Computed values

compound; system; theory; remark; base-10 logarithm of the oxidized-Cu-to-HfO2 uptake rate ratio at 150 °C; base-10 logarithm of the oxidized-Cu-to-HfO2 uptake rate ratio at 250 °C; base-10 logarithm of the oxidized-Cu-to-HfO2 uptake rate ratio at 350 °C
OH-terminated Cu2O(100) (5.6 bridging groups per nm², a model for native Cu oxide) relative to OH-terminated amorphous HfO2 (6.7 groups per nm²); initial uptake of tetrakis(tert-butoxo)hafnium with no inhibitor, precursor at 10 Pa; transition-state theory on rev-vdW-DF2//r2SCAN+rVV10 (no better than guessing on published processes); "this method missed its lab check on sticking probabilities; first steps on ideal surfaces, not a film's selectivity; one patch of a glass that a learned potential made; this approach missed its lab check on selectivity"; -2.8; -4.2; -4.8